Simulation summary

formula  symmetry  case  theory  remark  result
antipolar orthorhombic (Pbca) Hf0.5Zr0.5O2 with S on 6.25% of the anion sites  -  0 GPa, Hf₁₆Zr₁₆O₆₀S₄ quasirandom supercell, single configuration  r²SCAN+rVV10  -  average AIM (Bader) charge of Hf 2.69 e; average AIM (Bader) charge of Zr 2.67 e; average AIM (Bader) charge of O -1.35 e; average AIM (Bader) charge of S -1.14 e
diffusion of the interstitial O along the coincidence interface of Si-terminated CoSi2(111) with bcc Ta(110)  -  5:8 coincidence cell, rotation angle 24.7°, Ta strained by 0.5% and -1.5%  GGA-PBEsol  the same calculation in r2SCAN missed its lab check; an idealized interface  E_seg relative to the same defect in bulk CoSi₂ (negative = bound) -2.86 eV
gaseous Si(OH)2(OMe)2  -  name: dihydroxydimethoxysilane  binary-encounter-Bethe (BEB) theory on G0W0 levels//ωB97X-D3(BJ)  not checked against measurements  k_ion (Maxwellian electrons, kBT = 2 eV) 1.8e-16 m³/s; k_ion (Maxwellian electrons, kBT = 3 eV) 1.9e-15 m³/s; k_ion (Maxwellian electrons, kBT = 5 eV) 1.5e-14 m³/s; k_ion (Maxwellian electrons, kBT = 10 eV) 9.2e-14 m³/s
hexagonal BN  -  Asᵢ defect  HSE  a lower state may be missing; a further charge may be stable; this method missed its lab check  lowest value of q among the stable charge states -3 e
In-Zn-O in the amorphous phase (In:Zn at. ratio 2:1)  -  O atom (bonded to 2 In and 2 Zn; 1.83 Å from the defect) at interstitial H (charge +1; as a hydroxyl; nearest metals In at 2.6 Å, In at 2.6 Å, In at 2.7 Å, Zn at 2.8 Å and Zn at 2.9 Å)  HSE06 on r²SCAN geometries  such values missed their lab check; a learned potential made the glass  ¹⁷O quadrupole coupling C_Q (eQV_zz/h) -1.85 MHz
free-standing rutile (P42/mnm) TiO₂(110) slab with 6 cation layers  -  2×1 surface cell, unpassivated surfaces, 1 Ta_Ti and 1 N_O co-doping per 38 Å² supercell, dopants in the central layers of the slab  r²SCAN on r²SCAN+rVV10 geometries  not checked against measurements  solution energy (taking up monoclinic TaON and giving off rutile TiO2) 0.622 eV per Ta; size of the change in the vacuum-level discontinuity caused by doping 0.13 eV
F* adlayer on Al/Cu-terminated θ-CuAl₂(101)  -  1.41 nm² of surface per periodic cell  RPBE//rev-vdW-DF2  not checked against measurements; the surface itself rearranges; at best metastable in rev-vdW-DF2; lies above a mixture of thinner and denser layers in rev-vdW-DF2  integral formation energy per adsorbate at 8.5 nm⁻², referred to gaseous F₂ -3.91 eV
surface reaction RhCl(CO)₂* → Rh(CO)₂* + Cl* on RhAl (110), Al/Rh-terminated, carrying 5.9 Cl per nm² beforehand  -  1.01 nm² of surface per periodic cell  rev-vdW-DF2  the saddle has no imaginary mode on a rigid slab  stretched Rh-Cl bond length in the TS geometry (bond breaking) 2.89 Å; net charge on the adsorbate at the saddle point (Bader partitioning) -1.37 e; zero-point energy correction to the forward activation energy -0.01 eV
initially clean Ge(100)-p(2×2) (asymmetric dimers) with 4.7 HCl/nm² added  -  recoil ejection of H from the surface, outward normal impulse on the hydrogen atom, bound to 1 surface germanium atom and recessed 0.50 Å from the highest atom, recoil energy 3.377 eV, one trajectory in a 1.28 nm² cell at 0 K  r²SCAN molecular dynamics  -  H restoring force (t = 2.26 fs) 2.99 eV/Å; H restoring force (t = 5.41 fs) 1.62 eV/Å; H restoring force (t = 10.36 fs) 0.61 eV/Å; H restoring force (t = 17.68 fs) 0.21 eV/Å
4H-CSi  P6₃mc, No. 186  Al_Si-O_C associate, 4H polytype, charge 0, spin 1/2, on the hexagonal site of C and the quasi-cubic site of Si, about C1 symmetry, nucleus: Si with 4 C at 1.87 to 1.89 Å, 2.9 Å from the atom with the most spin, the 3rd highest in isotropic coupling's size of 3 such  HSE  the isotropic part lacks core polarization  weakest principal silicon-29 hyperfine coupling -27.1 MHz; ²⁹Si principal hyperfine coupling constant (intermediate in magnitude) -28.4 MHz; ²⁹Si principal hyperfine coupling constant of largest magnitude -34.5 MHz
oxygen loss from adsorbed HCO (HCO* → CH* + O*) on the Si/Ti-terminated C54-TiSi₂(131) slab with bulk axes a < b < c  -  -  RPBE//rev-vdW-DF2  -  energy barrier for the surface reaction from the adsorbed initial state 1.00 eV
amorphous Ga-Zn oxide (Ga:Zn = 1:2)  -  Zn atom (bonded to 4 O at 1.86 to 2.05 Å), defect-free, quenched sample 5  HSE06 on r²SCAN geometries  such values missed their lab check; a learned potential made the glass; the sign means little, as η is near 1  nuclear quadrupole coupling constant C_Q of ⁶⁷Zn 21.3 MHz
clean Cu(111) surface  -  Si atom (bonded to O and 3 C) of intact adsorbed SiMe3(OH), θ = 1.14 nm⁻²  RPBE ΔSCF on r²SCAN+rVV10 geometries  not checked against measurements; the hole is probably overscreened in this small cell  core-level Si 2p3/2 binding-energy shift (relative to Si bonded to O and 3 C in gaseous SiMe3(OH), after adding the adsorbate-free surface's work function) -0.45 eV
W(C₆H₆)₂(gas) + 6 O₂(gas) → W(solid) + C₆H₆(gas) + 6 CO₂(gas) + 3 H₂(gas)  -  -  ωB97M(2) with measured sublimation enthalpies  the same calculation in ωB97M-V missed its lab check  298 K reaction enthalpy -26.59 eV
cubic diamond (C)  -  substitutional Mn impurity, charge 0, spin 1/2, about D2d symmetry, nucleus: C with 4 C at 1.51 to 1.55 Å, 2.56 Å from the atom with the most spin, mean of 8 alike  PBEsol on HSE06 geometries  -  isotropic ¹³C hyperfine coupling constant 4.74 MHz; b(¹³C) (where A∥ = a + 2b) 1.39 MHz; N↑ − N↓ in the atom's Voronoi cell 0.004 electrons
Sc(N(CH₃)₂)3(g) + N₂H₄(g) → Sc(N(CH₃)₂)2(NH₂NH)(g) + HN(CH₃)₂(g)  -  -  transition-state theory with Eckart tunneling on ωB97M-V//ωB97X-D3(BJ)  this method missed its lab check on rates; in ωB97M-V at 300 °C it's limited by collisions, so only an upper bound; overstated, as the saddle lies below the reactants  log₁₀[k∞(100 °C)/(cm³ molec⁻¹ s⁻¹)] -9.4; log₁₀[k∞(200 °C)/(cm³ molec⁻¹ s⁻¹)] -9.3; log₁₀[k∞(300 °C)/(cm³ molec⁻¹ s⁻¹)] -9.3; log₁₀[k∞(400 °C)/(cm³ molec⁻¹ s⁻¹)] -9.4